Simulation summary

electron-impact ion-pair formation from gas-phase AsO<sub>2</sub>Br giving AsO<sub>2</sub>⁺ and Br⁻
functional: ωB97M-V//ωB97X-D3(BJ)
remark: not checked against measurements
thermodynamic threshold (T = 0 K): 9.23 eV

gas-phase dissociative electron attachment e⁻ + ReO(NMe2) → ReO⁻ + NMe2
functional: r2SCAN-D4//ωB97X-D3(BJ)
remark: not checked against measurements
thermodynamic threshold (T = 0 K): 2.50 eV

gas-phase dissociative electron attachment e⁻ + SiEt(OMe)3 → SiEt(OMe)2⁻ + OCH3
functional: PBE0-D3(BJ)//ωB97X-D3(BJ)
remark: not checked against measurements
thermodynamic threshold (T = 0 K): 3.88 eV

gas-phase dissociative electron attachment e⁻ + Hthd → thd + H⁻, parent molecule: 2,2,6,6-tetramethyl-3,5-heptanedione (enol), thd: the neutral radical of the 2,2,6,6-tetramethyl-3,5-heptanedionato ligand
functional: r2SCAN-D4//ωB97X-D3(BJ)
remark: not checked against measurements
thermodynamic threshold (T = 0 K): 3.39 eV

dissociative electron attachment to gas-phase BHI yielding H⁻ and BI
functional: CCSD(T)//ωB97X-D3(BJ)
remark: not checked against measurements
thermodynamic threshold (T = 0 K): 2.08 eV

electron-impact ion-pair formation from gas-phase MoCl<sub>3</sub>Br<sub>2</sub> giving MoCl<sub>3</sub>Br⁺ and Br⁻
functional: B2GP-PLYP-D3(BJ)//ωB97X-D3(BJ)
remark: not checked against measurements
thermodynamic threshold (T = 0 K): 6.74 eV

the gas-phase dissociative electron attachment e⁻ + SiCl2Br → SiClBr⁻ + Cl
functional: B2GP-PLYP-D3(BJ)//ωB97X-D3(BJ)
remark: not checked against measurements
thermodynamic threshold (T = 0 K): 1.55 eV

gas-phase dissociative electron attachment e⁻ + GaHEt2 → GaEt2 + H⁻
functional: PBE0-D3(BJ)//ωB97X-D3(BJ)
remark: not checked against measurements
thermodynamic threshold (T = 0 K): 2.67 eV

gas-phase dissociative electron attachment e⁻ + Ti(OiPr)2 → Ti(OiPr)⁻ + OiPr
functional: B2GP-PLYP-D3(BJ)//ωB97X-D3(BJ)
remark: not checked against measurements
thermodynamic threshold (T = 0 K): 4.50 eV

GeHBr⁻ formation by electron attachment to gas-phase GeHBr<sub>2</sub> with loss of a neutral bromine atom
functional: ωB97M-V//ωB97X-D3(BJ)
remark: not checked against measurements
thermodynamic threshold (T = 0 K): 0.54 eV

gas-phase dissociative electron attachment e⁻ + Si(NMe2)2 → Si(NMe2)⁻ + NMe2
functional: PBE0-D3(BJ)//ωB97X-D3(BJ)
remark: not checked against measurements; a ground state's spin is unsure
thermodynamic threshold (T = 0 K): 3.14 eV

gas-phase dissociative ionization e⁻ + SiMe2(tBu) → SiMe(tBu) + CH3⁺ + 2 e⁻
functional: B2GP-PLYP-D3(BJ)//ωB97X-D3(BJ)
remark: not checked against measurements
thermodynamic threshold (T = 0 K): 12.51 eV

ion-pair dissociation of gaseous SnCl into Sn⁺ and Cl⁻ by electron impact
functional: PBE0-D3(BJ)//ωB97X-D3(BJ)
remark: not checked against measurements
thermodynamic threshold (T = 0 K): 7.52 eV

dissociative electron attachment to gas-phase ZrCl<sub>4</sub>(PH<sub>3</sub>) producing ZrCl<sub>4</sub>⁻ and PH<sub>3</sub>
functional: PBE0-D3(BJ)//ωB97X-D3(BJ)
remark: not checked against measurements
thermodynamic threshold (T = 0 K): -1.13 eV

gas-phase DI channel e⁻ + AlOF<sub>2</sub> → 2e⁻ + AlF<sub>2</sub>⁺ + O
functional: PBE0-D3(BJ)//ωB97X-D3(BJ)
remark: not checked against measurements
thermodynamic threshold (T = 0 K): 13.20 eV

the gas-phase ion-pair formation e⁻ + GaMe2(CH2Ph) → GaMe2⁺ + CH2Ph⁻ + e⁻
functional: r2SCAN-D4//ωB97X-D3(BJ)
remark: not checked against measurements
thermodynamic threshold (T = 0 K): 7.70 eV